Computed values

We ran PET-MAD-S 1.6 (machine-learned potential) on the (100) surface plane of In3GaAs2Sb2 (C2/m) (t_film = 13.4 Å) and found that its specific surface energy is 0.34 J/m². When the (110) surface plane of Zr4Co (Ibam) (t_film = 10.9 Å) is calculated with PBEsol, the specific surface energy is 1.39 J/m². We ran HSE06 on the (11-20) surface plane of YNi4Ga2Al (R-3m) (t_film = 6.0 Å) (remark: doubtful: it includes the strain energy of another functional's geometry) and found that its specific surface energy is 1.61 J/m². We ran PBEsol on the (10-11) surface plane of BaCu4P2 (R-3m) (t_film = 3.4 Å) and found that its specific surface energy is 1.22 J/m². When the (001) surface plane of ZrBi (P213) (t_film = 8.6 Å) is calculated with r²SCAN+rVV10+SOC (remark: doubtful: it includes the strain energy of another functional's geometry), the specific surface energy is 1.12 J/m². When the (100) surface plane of TiPt7 (I4/mmm) (t_film = 9.7 Å) is calculated with PBEsol, the specific surface energy is 2.39 J/m². We ran PET-OMat-S (machine-learned potential) on the (001) surface plane of EuGa (C2/m) (t_film = 10.5 Å) and found that its specific surface energy is 0.51 J/m². We ran r2SCAN on the (0001) surface of PtAg (R-3m) (9.4 Å film) and found that its specific surface energy is 1.08 J/m². When the (010) surface plane of Pb3SnS4 (P21/m) (t_film = 8.3 Å) is calculated with SCAN+rVV10 (remark: doubtful: it includes the strain energy of another functional's geometry), the specific surface energy is 0.31 J/m². When the (100) surface plane of EuCuGa3 (I4mm) (t_film = 8.4 Å) is calculated with PET-OMat-S (machine-learned potential) (remark: not the ground state), the specific surface energy is 0.83 J/m². We ran BEEF-vdW on the (010) surface plane of CuIn3 (P21/m) (t_film = 11.8 Å) (remark: doubtful: it includes the strain energy of another functional's geometry) and found that its specific surface energy is 0.48 J/m². When the (110) surface plane of BaPdCuGa2 (P4/nmm) (t_film = 4.4 Å) is calculated with HSE06 (remark: doubtful: it includes the strain energy of another functional's geometry), the specific surface energy is 0.70 J/m². When the (10-10) surface plane of CsK2At3 (P-3m1) (t_film = 4.5 Å) is calculated with LDA (remark: doubtful: it includes the strain energy of another functional's geometry), the specific surface energy is 0.23 J/m². When the (010) surface plane of SrCuInSe3 (P21/m) (t_film = 8.1 Å) is calculated with HISS+SOC (remark: doubtful: it includes the strain energy of another functional's geometry), the specific surface energy is 0.36 J/m². When the (110) surface of MgTi4Rh5 (P4/mmm) (4.4 Å film) is calculated with r2SCAN, the specific surface energy is 1.75 J/m². When the (11-20) surface plane of InGa3N2As2 (P3m1) (t_film = 3.6 Å) is calculated with HSE06 (remark: doubtful: it includes the strain energy of another functional's geometry), the specific surface energy is -0.11 J/m². We ran HISS on the (110) surface plane of BaAg3Sb2 (C2/m) (t_film = 13.2 Å) (remark: doubtful: it includes the strain energy of another functional's geometry) and found that its specific surface energy is 0.56 J/m². When the (001) surface plane of Au5Zn2 (C2/c) (t_film = 3.7 Å) is calculated with HSE12 (remark: doubtful: it includes the strain energy of another functional's geometry), the specific surface energy is 0.95 J/m². When the (100) surface plane of Co3Pt (I4/mmm) (t_film = 5.4 Å) is calculated with HSE06 (remark: doubtful: it includes the strain energy of another functional's geometry), the specific surface energy is 1.60 J/m². We ran r²SCAN+rVV10+SOC on the (111) surface plane of cubic Cs2HfBr6 (t_film = 18.7 Å) and found that its specific surface energy is 0.16 J/m². We ran MACE-MPA-0 (machine-learned potential) on the (100) surface plane of GdRuSi (P4/nmm) (t_film = 6.3 Å) and found that its specific surface energy is 1.59 J/m². When the (100) surface plane of Sn4GeSe5 (I4) (t_film = 13.9 Å) is calculated with PBEsol, the specific surface energy is 0.30 J/m². When the (001) surface plane of pyrite-type SnN2 (t_film = 7.6 Å) is calculated with PET-MAD-S 1.6 (machine-learned potential), the specific surface energy is 1.40 J/m². We ran HSE06 on the (100) surface of Ir3Cu4Al3 (P2/m) (11.3 Å film) (remark: doubtful: it includes the strain energy of another functional's geometry) and found that its specific surface energy is 1.88 J/m². We ran HSE06 on the (111) surface plane of vacancy-ordered double perovskite Cs2TeBr6 (t_film = 12.6 Å) and found that its specific surface energy is 0.05 J/m². When the (100) surface plane of MgLaRhSi2 (I-4m2) (t_film = 10.3 Å) is calculated with vdW-DF3-opt1 (remark: doubtful: it includes the strain energy of another functional's geometry), the specific surface energy is 1.58 J/m². When the (100) surface plane of Ga4AlSb5 (I-4m2) (t_film = 4.3 Å) is calculated with LDA (remark: doubtful: it includes the strain energy of another functional's geometry), the specific surface energy is 0.55 J/m². We ran SCAN+rVV10 on the (110) surface plane of Tl4InBr5 (I4/m) (t_film = 14.6 Å) (remark: doubtful: it includes the strain energy of another functional's geometry) and found that its specific surface energy is 0.18 J/m². When the (11-20) surface plane of KTiS2 (R3m) (t_film = 3.5 Å) is calculated with r²SCAN+D3(BJ) (remark: doubtful: the cell's symmetry or starting geometry may have kept it from a lower structure), the specific surface energy is 0.43 J/m². When the (100) surface of tetragonal TlS (I4/mcm) (7.7 Å film) is calculated with r²SCAN+rVV10 (remark: doubtful: it includes the strain energy of another functional's geometry), the specific surface energy is 0.32 J/m². We ran SOGGA on the (010) surface plane of Cd2Hg2ZnS5 (Cm) (t_film = 4.1 Å) (remark: doubtful: it includes the strain energy of another functional's geometry) and found that its specific surface energy is 0.28 J/m². When the (110) surface plane of Mg4In3Ga (P4/mmm) (t_film = 4.5 Å) is calculated with PBEsol, the specific surface energy is 0.70 J/m².